First-principles data

With r2SCAN, we obtain for the 3d core orbital of barium in BST50 in I4mm (reference: barium, in space group 229) an E_B measured from E_VBM of 777.03 eV, a core-level shift of -3.47 eV, an initial-state contribution to the core-level shift of -5.20 eV and a core-level shift due to final-state effects of 1.73 eV.

With HSE06, we obtain for the Hg 4f7/2 core level of Cu2HgSiS4 in Pmn21 an E_B measured from E_VBM of 98.59 eV.